- reaction CF3C(O)2CHC(CF3)O* → hfac* + O* on Ru(0001), hfac: hexafluoroacetylacetonate: harmonic transition-state theory on RPBE//rev-vdW-DF2 log10 of the forward rate constant in s⁻¹ (200 °C) 10.0, log10 of the forward rate constant in s⁻¹ (300 °C) 10.5, log10 of the forward rate constant in s⁻¹ (400 °C) 10.9, log10 of the backward rate constant in s⁻¹ (300 °C, per site at unit coverages) 1.7